Simulation summary

transition-state theory on r2SCAN+rVV10 gives isopropoxodimethylaluminium adsorbed on OH-terminated amorphous Al2O3 (7.2 OH nm⁻²) (surface cell area 1.11 nm²) (remark: not checked against measurements; includes a surface proton's move; one patch of a glass that a learned potential made; the slab has a lower form) an Arrhenius Ea for molecular desorption at 250 °C of 2.52 eV, a log10 of the attempt frequency for molecular desorption in s⁻¹ at 250 °C of 21.2, a log10 of the rate coefficient for molecular desorption in s⁻¹ at 150 °C of -8.7, a log10 of the rate coefficient for molecular desorption in s⁻¹ at 250 °C of -3.0, a log10 of the rate coefficient for molecular desorption in s⁻¹ at 350 °C of 0.9 and a log10 of the rate coefficient for molecular desorption in s⁻¹ at 450 °C of 3.7.
transition-state theory on r2SCAN+rVV10 gives bis(ethylcyclopentadienyl)ruthenium adsorbed on a full inhibitor layer of isopropanol (bound by iPrOH → C3H7O* + ½ H2; 3.8 per nm²), less one molecule per cell, on bare Ru(0001) (1.57 nm² cell) (remark: not checked against measurements; with estimated vibrations) an Arrhenius Ea for molecular desorption at 250 °C of 1.16 eV, a log10 of the attempt frequency for molecular desorption in s⁻¹ at 250 °C of 18.5, a log10 of the rate coefficient for molecular desorption in s⁻¹ at 150 °C of 4.6, a log10 of the rate coefficient for molecular desorption in s⁻¹ at 250 °C of 7.3 and a log10 of the rate coefficient for molecular desorption in s⁻¹ at 350 °C of 9.1.